Computed values

At the r2SCAN level, an In atom (bonded to 6 O; 2.56 Å from the defect) at interstitial H (charge -1; as a hydroxyl; nearest metals Zn at 2.4 Å, In at 2.6 Å, In at 2.6 Å, In at 2.7 Å and In at 2.9 Å) in amorphous ternary oxide containing indium and zinc in a mole ratio of 5 to 1 (remark: not checked against measurements; a learned potential made the glass; metals trap two of the electrons, and in HSE06 such forms are almost never as stable as charge +1; includes a lasting rearrangement of the glass; without the cell's charged background, about 0.2 eV higher per unit of positive charge; with the core hole its sign may differ) shows an In 1s binding energy shift without final-state effects, relative to the In average in the defect-free film of -0.29 eV and an initial-state contribution to the In 1s binding energy shift, referenced to the same atom with no defect present of -0.47 eV.